At the r2SCAN level, Ti6O (Cmmm) shows an ε′(633 nm) of 4.3 and an absorptive part ε_2 of the complex permittivity for 633 nm light of 30.

At the r²SCAN+rVV10 level, monoclinic VNiSe₂ (P2₁/c, monoclinic) shows a maximum local spin magnetic moment μ_spin within a sphere of 1.21 μ_B and a total energy of the lowest non-AM ordering minus that of the lowest AM ordering of -19 meV per magnetic atom.

According to r2SCAN, monoclinic ZnAg₈Sc₂ (C2/m, monoclinic) has a scandium 3d density of states at the Fermi energy per eV per scandium atom of 0.89, a silver 4d density of states at the Fermi energy per eV per silver atom of 0.038 and a zinc 3d density of states at the Fermi energy per eV per zinc atom of 0.004.

At the r2SCAN level, trigonal Ga₂MoTi₃C₂ (P3m1, trigonal) shows an atomic volume of 13.4 Å3/atom.

According to r2SCAN, rhombohedral InRh₄Sc₃ (R3̄m, rhombohedral) has an average QTAIM atomic volume of Sc of 9.9 Å3, an average QTAIM atomic volume of Rh of 21.3 Å3 and an average QTAIM atomic volume of In of 16.3 Å3.

At the r2SCAN level, tetragonal Rh₂SrSiAs (I4mm, tetragonal) shows an arsenic 4p occupation number per atom of 3.8 and a centroid of the occupied As 4p PDOS (E_F = 0) of -4.26 eV.

At the r2SCAN level, tetragonal Ga₂NiZr (I4mm, tetragonal) shows a shear modulus μ of 79.6 GPa, an elastic modulus (E) of 201 GPa, a Poisson ratio of 0.27, a density ρ of 7.87 g/cc, a bulk modulus B of 143 GPa and a universal anisotropy index A^U of 0.19.

At the r²SCAN+U+rVV10 level, monoclinic TiSrKBr₆ (Cc, monoclinic) shows a m_h* along b of 8.7 m_0, a m_h at 9° to the (001) plane normal of 10 m_0 and a m_h at 9° to [100] of 27 m_0.

At the r2SCAN level, orthorhombic InNiMg (Fddd, orthorhombic) shows a calculated bandgap energy of 0.00 eV.

According to r2SCAN, orthorhombic NiVNb (Amm2, orthorhombic) has a free-carrier plasma frequency of 2.07 eV, a root mean square (RMS) electron velocity on the Fermi surface of 1.67 ×10⁵ m/s, a product of resistivity and mean free path of 20.5 ×10⁻¹⁶ Ω m², a smallest intraband plasma frequency of 1.85 eV, a largest principal value of ω_p of 2.36 eV and a ρλ along the most favorable axis of 16.7 ×10⁻¹⁶ Ω m².

According to r²SCAN+U+rVV10, monoclinic CrLi₃Na₃Br₈ (C2/m, monoclinic) has a m_e* of 3.10 m_0.

According to r2SCAN, monoclinic InZnAg₆Sr₂ (C2/m, monoclinic) has a strontium 4d density of states at the Fermi energy per eV per strontium atom of 0.62, a silver 4d density of states at the Fermi energy per eV per silver atom of 0.045, a zinc 3d density of states at the Fermi energy per eV per zinc atom of 0.006, an indium 5s density of states at the Fermi energy per eV per indium atom of 0.067 and an indium 5p density of states at the Fermi energy per eV per indium atom of 0.87.

According to r²SCAN+rVV10, triclinic AlAg₂TeSe₄ (P1, triclinic) has a ⟨q_Bader⟩(Ag) of 0.34 e, a ⟨q_Bader⟩(Al) of 2.20 e, a ⟨q_Bader⟩(Te) of 0.56 e and a ⟨q_Bader⟩(Se) of -0.86 e.

At the r²SCAN+rVV10 level, K4BiNp3S8 (R-3m) shows a magnitude of the Np spin magnetic moment with spin-orbit coupling of 3.52 μ_B and a net spin moment μ_S from a spin-orbit calculation of 11.61 μB per formula unit.

At the r2SCAN level, monoclinic GeTe₂O₆ (P2₁/c, monoclinic) shows an electron effective mass along a direction 2° from [001] of 0.78 m_0, a m_e* (2° from a*) of 2.8 m_0 and an effective electron mass in the b direction of 6.1 m_0.

At the r²SCAN+rVV10 level, hexagonal RaK₃Br₄ (P6₃/mmc, hexagonal) shows a zz component of the Ra electric-field-gradient tensor in its principal axis system of 4.03 ×10²¹ V/m² and an asymmetry parameter of the electric field gradient at Ra of 0.00.

According to r2SCAN, hexagonal InZrPt₂ (P6₃/mmc, hexagonal) has a platinum 5d occupation number per atom of 8.9, a centroid of the occupied Pt 5d PDOS (E_F = 0) of -3.59 eV, a zirconium 4d occupation number per atom of 2.8, a centroid of the occupied Zr 4d PDOS (E_F = 0) of -2.66 eV, an indium 5s occupation number per atom of 1.2 and a centroid of the occupied In 5s PDOS (E_F = 0) of -6.52 eV.

According to r²SCAN shifted to the HSE06 gap, monoclinic NbK₃O₃S (P2₁/m, monoclinic) has a direct absorption onset at α = 1 μm⁻¹ of 4.89 eV, a calculated excess of the optical onset over the energy gap of 0.27 eV, a direct absorption onset at α = 10 μm⁻¹ of 5.19 eV, a direct optical absorption coefficient α at λ = 589 nm of 0.00 per μm and a η_max of an ideal 0.5 μm thick solar cell (direct transitions only) of 0.0 %.

At the r2SCAN level, monoclinic Sr₂AgB₂O₆ (C2/m, monoclinic) shows a ⟨q_Bader⟩(Ag) of 0.95 e, a ⟨q_Bader⟩(Sr) of 1.66 e, a ⟨q_Bader⟩(B) of 2.39 e and a ⟨q_Bader⟩(O) of -1.51 e.

At the r²SCAN+rVV10 level, monoclinic UPo₃ (P2₁/m, monoclinic) shows a ⟨q_Bader⟩(U) of 1.60 e and a ⟨q_Bader⟩(Po) of -0.53 e.

According to r2SCAN, orthorhombic SnPd₂Ca₆ (Immm, orthorhombic) has a calcium 3d density of states at the Fermi energy per eV per calcium atom of 0.35, a palladium 4d density of states at the Fermi energy per eV per palladium atom of 0.080, a tin 5s density of states at the Fermi energy per eV per tin atom of 0.014 and a tin 5p density of states at the Fermi energy per eV per tin atom of 0.25.

According to HSE06, orthorhombic ordered Cs₀.₆Na₀.₄I (Immm, orthorhombic) has a calculated minimum direct energy gap of 4.74 eV, a bandgap calculated with spin–orbit coupling (SOC) of 4.43 eV and a calculated minimum direct band gap with spin-orbit coupling of 4.43 eV.

According to r²SCAN shifted to the HSE06 gap, cubic RhCuTl₂F₆ (Fm3̄m, cubic) has a long-wavelength index of refraction of 2.63, an optical dielectric constant of 6.93, an index of refraction at 589 nm of 4.96, a direct absorption onset at α = 1 μm⁻¹ of 1.74 eV, a calculated excess of the optical onset over the energy gap of 0.30 eV and a direct absorption onset at α = 10 μm⁻¹ of 1.83 eV.

At the r²SCAN+rVV10 level, triclinic Tl₃SbS₄ (P1̄, triclinic) shows an elastic modulus c45 of -1.7 GPa, an elastic modulus c46 of 0.5 GPa and an elastic modulus c56 of -0.6 GPa.

At the r²SCAN+rVV10 level, triclinic C₁₂H₁₆B₂CaO₆ (P1̄, triclinic) shows a band gap pressure coefficient of -97.3 meV/GPa, a calculated band-gap deformation potential dE_g/d ln V of 1.57 eV, a calculated a_V (lowest direct gap) of 1.13 eV and a bulk modulus B of 16.2 GPa.

According to r2SCAN, cubic ordered Cu₂In₀.₅Ga₀.₅ (F4̄3m, cubic) has a shortest Cu–Cu distance of 2.44 Å, a minimum copper–gallium bond distance d_min of 2.87 Å and a minimum copper–indium bond distance d_min of 2.87 Å.

According to r2SCAN, LuCrOS2 (C2/m) has an atomic volume of 15.3 Å3/atom.

At the r²SCAN+U level, Rb2PuF5 (Pnma) shows a ⟨q_Bader⟩(Rb) of 0.90 e, a ⟨q_Bader⟩(Pu) of 2.30 e and a ⟨q_Bader⟩(F) of -0.82 e.

At the r2SCAN level, tetragonal In₃TaHf₄ (I4/mmm, tetragonal) (remark: metallic, and in good metals electrons carry most of the heat) shows a B/G of 2.15, a longitudinal sound velocity v_L of 3.91 km/s, a transverse wave speed c_T of 2.09 km/s, a mean sound speed of 2.34 km/s, a Debye temperature θ_D of 252 K and a minimum phonon thermal conductivity of 0.59 W/(m·K).

According to r2SCAN, orthorhombic Ca₃Sr₆Ba₂ (Immm, orthorhombic) has an atomic volume of 56.7 Å3/atom.

According to r²SCAN+rVV10, orthorhombic TaCs₃Te₂S₂ (Fmm2, orthorhombic) has an atomic volume of 42.3 Å3/atom.

According to r2SCAN, monoclinic ScBaBS₄ (P2₁/m, monoclinic) (remark: elastically unstable) has an elastic modulus c11 of 105 GPa, an elastic modulus c12 of 27.5 GPa, an elastic modulus c13 of 29.8 GPa, an elastic modulus c22 of 90.6 GPa, an elastic modulus c23 of 24.7 GPa and an elastic modulus c33 of 121 GPa.